Calculated properties

Crystal & Symmetry & Method & Result \\
\hline
Au$_{2}$Br$_{3}$Cl$_{2}$Cs$_{3}$ & I4/mmm & DFT-r2SCAN & energy of formation -1.3 eV per atom \\
BiNbO4 & Cmc21 & DFT-r2SCAN & hole mass (harmonic mean over directions) 1.502 m_e \\
CInTi$_{2}$Zr & P4/mmm & N12 & volume 16 Å³ per atom \\
BaGe$_{2}$LaRu$_{2}$ & P4mm & DFT-HSE06 & bulk modulus 40 GPa \\